Formula & Symmetry & System & Functional & Remark & Formation energy [eV/atom] \\
\hline
VSn3S8 & P-3m1, No. 164 & two-dimensional crystal, layer number N = 1 & PET-OMat-S (machine-learned potential) & doubtful: it includes the strain energy of another functional's geometry & -0.45 \\